Simulation summary

At the AK13 level, Ge2Sn4Se5Te (P3m1) shows an effective mass of electrons of 0.27 m_e.
According to DFT (PBEsol), ordered Hg0.75Mg0.25S (P-43m) has an effective mass of electrons of 0.05 m_e.